Simulation summary

- single gas-phase pair of neutral Cs and Hg atoms, lowest electronic state found, head-on collision, by centre-of-mass energy: scalar-relativistic CCSD(T) (remark: not checked against measurements) distance of closest approach (at 1 eV) 2.833 Å, distance of closest approach (at 3 eV) 2.424 Å, distance of closest approach (at 10 eV) 1.985 Å, distance of closest approach (at 30 eV) 1.643 Å, distance of closest approach (at 100 eV) 1.315 Å, distance of closest approach (at 300 eV) 1.052 Å
- single gas-phase pair of neutral Al and Pt atoms, lowest electronic state found, head-on collision, by centre-of-mass energy: scalar-relativistic ωB97M-V (remark: not checked against measurements; lacks spin-orbit coupling, which matters here) distance of closest approach (at 1 eV) 1.671 Å, distance of closest approach (at 3 eV) 1.610 Å, distance of closest approach (at 10 eV) 1.471 Å, distance of closest approach (at 30 eV) 1.279 Å, distance of closest approach (at 100 eV) 1.033 Å
- single gas-phase pair of neutral Ne and Se atoms, lowest electronic state found, head-on collision, by centre-of-mass energy: scalar-relativistic MP2 (remark: not checked against measurements) distance of closest approach (at 1000 eV) 0.440 Å, distance of closest approach (at 3000 eV) 0.2888 Å
- an isolated pair of neutral Fe and Ni atoms, lowest electronic state found, head-on collision, by centre-of-mass energy: scalar-relativistic MP2 (remark: not checked against measurements) distance of closest approach (at 100 eV) 0.917 Å, distance of closest approach (at 300 eV) 0.715 Å, distance of closest approach (at 3000 eV) 0.3695 Å
- an isolated pair of neutral Ar and As atoms, lowest electronic state found, head-on collision, by centre-of-mass energy: scalar-relativistic CCSD(T) (remark: not checked against measurements) distance of closest approach (at 1000 eV) 0.524 Å
- an isolated pair of neutral N and Ne atoms, lowest electronic state found, head-on collision, by centre-of-mass energy: scalar-relativistic PBE0 (remark: not checked against measurements) distance of closest approach (at 1 eV) 1.862 Å, distance of closest approach (at 3 eV) 1.576 Å, distance of closest approach (at 10 eV) 1.101 Å, distance of closest approach (at 30 eV) 0.835 Å, distance of closest approach (at 100 eV) 0.612 Å, distance of closest approach (at 300 eV) 0.4359 Å
- single gas-phase pair of neutral Na and Ga atoms, lowest electronic state found, head-on collision, by centre-of-mass energy: scalar-relativistic r²SCAN (remark: not checked against measurements) distance of closest approach (at 1000 eV) 0.4381 Å, distance of closest approach (at 3000 eV) 0.2886 Å
- single gas-phase pair of neutral O and Pb atoms, lowest electronic state found, head-on collision, by centre-of-mass energy: scalar-relativistic ωB97M-V (remark: not checked against measurements; lacks spin-orbit coupling, which matters here) distance of closest approach (at 1 eV) 1.495 Å, distance of closest approach (at 3 eV) 1.451 Å, distance of closest approach (at 10 eV) 1.346 Å, distance of closest approach (at 30 eV) 1.187 Å, distance of closest approach (at 100 eV) 0.951 Å
- single gas-phase pair of neutral Al and Fe atoms, lowest electronic state found, head-on collision, by centre-of-mass energy: scalar-relativistic r²SCAN (remark: not checked against measurements) distance of closest approach (at 1 eV) 1.721 Å, distance of closest approach (at 3 eV) 1.593 Å, distance of closest approach (at 10 eV) 1.368 Å, distance of closest approach (at 30 eV) 1.132 Å, distance of closest approach (at 100 eV) 0.883 Å, distance of closest approach (at 300 eV) 0.658 Å
- single gas-phase pair of neutral Ni and Ru atoms, lowest electronic state found, head-on collision, by centre-of-mass energy: scalar-relativistic CCSD(T) (remark: not checked against measurements) distance of closest approach (at 1 eV) 1.695 Å, distance of closest approach (at 3 eV) 1.617 Å, distance of closest approach (at 10 eV) 1.447 Å, distance of closest approach (at 1000 eV) 0.604 Å, distance of closest approach (at 3000 eV) 0.4295 Å
- single gas-phase pair of neutral H and Co atoms, lowest electronic state found, head-on collision, by centre-of-mass energy: scalar-relativistic CCSD(T) (remark: not checked against measurements) distance of closest approach (at 3 eV) 0.958 Å, distance of closest approach (at 10 eV) 0.789 Å, distance of closest approach (at 30 eV) 0.608 Å, distance of closest approach (at 100 eV) 0.4223 Å, distance of closest approach (at 300 eV) 0.2818 Å, distance of closest approach (at 1000 eV) 0.1547 Å
- single gas-phase pair of neutral B and Se atoms, lowest electronic state found, head-on collision, by centre-of-mass energy: scalar-relativistic ωB97M-V (remark: not checked against measurements) distance of closest approach (at 1 eV) 1.330 Å, distance of closest approach (at 3 eV) 1.284 Å, distance of closest approach (at 10 eV) 1.175 Å, distance of closest approach (at 30 eV) 1.007 Å, distance of closest approach (at 100 eV) 0.756 Å, distance of closest approach (at 300 eV) 0.540 Å